Simulation summary

The reaction S-S + CH3OH → S-OCH3 + H-S of one molecule with one S-S bond in amorphous GeS2 network (at one 2.06 Å bond picked for a low product, with the attacked S bonded to 1 S and 1 Ge, and the leaving S to 1 S and 1 Ge at an angle of 95° to the bond) was studied in r2SCAN on r2SCAN+rVV10 geometries (remark: not checked against measurements; a learned potential made the glass), where its energy of the molecule beside the bond before it reacts (relative to the free gas and the empty glass) equals -0.07 eV.